Cr2Se2ClI in Pmm2, freestanding sheet, 1 layer by HSE06 hybrid DFT (remark: doubtful) → electron affinity 5.67 eV
δ′-Ti2N, Sr substituting for Ti, 1 in 20 by HSE06 hybrid DFT → substitution energy 4.80 eV
CrTl2NaCl6(10-10) surface in P-3m1, 6.0 Å film by r2SCAN+rVV10 → ionization energy 6.52 eV
Zn2CoHf6 in P-62m by HSE06 hybrid DFT → density of states within about 0.4 eV of the Fermi level 0.822 states/eV per atom
HgCuSI(010) surface in Pna2_1, 4.2 Å film by GAM (remark: doubtful: it includes the strain energy of another functional's geometry) → surface energy 0.08 J/m²
HfKO3 in C2/m by RS-DDH → calculated band gap 6.61 eV
TaTi5N6(010) surface in C2/m, 9.0 Å film by HSE06 hybrid DFT → density of states within about 0.2 eV of the Fermi level 0.261 states/eV per atom
FeYF6 in C2/m by SCAN+rVV10 (remark: doubtful) → hole mass (harmonic mean over directions) 3.874 m_e
ordered CdS0.75Se0.25 in Pm, neutral Cd self-interstitial, 32-atom cell by r2SCAN+D3(BJ) → calculated widest gap near the Fermi level 0.838 eV, calculated gap between filled and empty levels 0.712 eV
Cs4PdPtTe4 in C2/m by HSE06 hybrid DFT → volume 38.9 Å³ per atom
Rb4OBr2 in I4/mmm, (100) surface, 10.8 Å film by PBEsol+D3 → electron affinity 1.06 eV
ZnPd4Ti2Mg in R-3m, neutral Pd vacancy defect (14-fold site), 32-atom cell, from the pure elements by PET-OMat-S (machine-learned potential) → formation energy 1.77 eV
Ag3Ti3S8 in R-3m, neutral S vacancy defect (next to 1 Ag and 3 Ti), 28-atom cell by r2SCAN+D3(BJ)-ATM (remark: doubtful: the average over energy may be far from the value at the Fermi level itself, and can even change the other way) → density of states within about 0.4 eV of the Fermi level 0.447 states/eV per atom
scheelite-type RbO4I(001) surface, 12.9 Å film by SCAN → ionization energy 8.07 eV
AlCoIrTi(110) surface in P4mm, 8.5 Å film by HSE03 → work function 4.75 eV
MoGe2O6 in C2/c by DFT-LDA (remark: doubtful: the run may have ended in a false, metastable or unconverged electronic or spin state) → magnetic moment 0.00 μB per atom
WSTe, neutral Te vacancy defect in a sheet, 48-atom cell by EV93 (remark: doubtful) → electron affinity 4.39 eV
SnHgCu2Te4 in I-42m, Pd substituting for Cu, 1 in 8 by PBEsol+DMFT → largest lasting moment of a d shell in the paramagnet 0.016 μB, largest instantaneous moment of a d shell 0.467 μB
Cu4Ni3Hf2(001) surface in C2/m, 12.0 Å film by SG4 → density of states within about 0.2 eV of the Fermi level 0.522 states/eV per atom
MoWSSe3 in Pmc2_1, freestanding sheet, 1 layer by HSE06+D3 → calculated band gap 2.17 eV
La4Po3Te in Pm-3m by BEEF-vdW → formation energy -1.31 eV per atom
Ba2NH(11-20) surface in P-3m1, 7.7 Å film by MS1 → electron affinity 0.90 eV
Mo4W4Ta, (100)-cut slab, about 10 Å thick (on the ordered crystal's own axes), with Nb for the outermost Mo by DFT (PBEsol) → mean distance to the nearest neighbour 2.673 Å, height between the outermost atoms 7.936 Å, distance from a replaced site to the nearest atom of the rest of the film 2.614 Å
AgCu5O2 in Cm by r2SCAN meta-GGA → mean distance from Ag to its 2 nearest neighbours 2.629 Å, mean distance from Cu to its 2 nearest neighbours 2.041 Å
NiRh3Mg4 in R-3m, Zn substituting for Mg (next to 3 Ni and 5 Rh), 1 in 16 by N12 → density of states within about 0.4 eV of the Fermi level 0.597 states/eV per atom
Ca2CrNbO6 in P21/c by r2SCAN meta-GGA (remark: not the ground state; doubtful) → hole mass (harmonic mean over directions) 4.072 m_e
Al6GaAs6Sb in Cm by vdW-DF2 → calculated widest gap near the Fermi level 1.101 eV, calculated gap between filled and empty levels 1.101 eV
CuTi10Sb5 in C2, neutral Ti vacancy defect (6-fold site), 32-atom cell, from the pure elements by r2SCAN meta-GGA → formation energy 1.60 eV
ZnCoHfSc in P4mm by r2SCAN+rVV10 → magnetic moment 0.18 μB per atom
RhCoRu in Pmm2 by DFT (PBEsol) → volume 12.5 Å³ per atom
GeSi5 in P-6m2 by mBEEF → calculated widest gap near the Fermi level 0.836 eV, calculated gap between filled and empty levels 0.836 eV
Al2TaTiC4(010) surface in C2/m, 7.7 Å film by r2SCAN meta-GGA → density of states within about 0.2 eV of the Fermi level 0.259 states/eV per atom